MACE-MPA-0 (machine-learned potential) gives monoclinic Sn2GeSi5 (Cm) a lowest Γ-point phonon frequency excluding acoustic modes (imaginary reported as negative) of 63.15 cm^-1.
DFT (PBE) predicts that Pb2HfO4 (I4/mmm) (at 4 GPa) (remark: without LO-TO splitting) has a highest phonon wavenumber at q = 0 (without LO–TO splitting) of 584 cm^-1.
PBE+D3(BJ) predicts that monoclinic Mg2GeSiO6 (Cc) (shear strain of +1.5% between the [100] and [010] directions) has a harmonic mean of the directional hole effective masses of 3.836 mₑ.
rev-vdW-DF2 gives monoclinic Sn2Ge2SSe3 (Pm) a lattice parameter along the a axis of 4.464 Å, a lattice constant b of 3.985 Å, a cell parameter along the c axis of 11.16 Å, a mass per unit volume of 5.450 g/cc, a mean nearest-neighbour distance of 2.642 Å and a conventional-cell β of 90.14 °.